DFT-PBEsol gives Bi2VO5 (Cmc2_1) a calculated band-gap energy of 0.00 eV.
HSEsol predicts that vacancy-ordered double perovskite Rb2SeBr6 has a calculated band-gap energy of 2.63 eV.